Computed values

wurtzite GaN (P63mc), interstitial Au, charge +2, spin 1/2, about Cs symmetry
functional: DD-PBE0 on HSE06 geometries
net spin on all the Au atoms: 0.11 electrons
net spin on all the Ga atoms: -0.01 electrons
net spin on all the N atoms: 0.90 electrons